DFT results

| crystal | space group | system | method | result |
|---|---|---|---|---|
| titanium disilicide (TiSi2) | Cmcm | Cr diffusion by exchange with a vacancy, replacing titanium, paired with a titanium vacancy, with a < c < b | optB86b-vdW on r2SCAN geometries | magnetic moment of Cr at the transition state 0.93 Bohr magnetons |
| Mo3Al | Pm-3n | point defect Cr_Mo | RPBE on r2SCAN geometries | magnetic moment on the Cr atom 0 Bohr magnetons |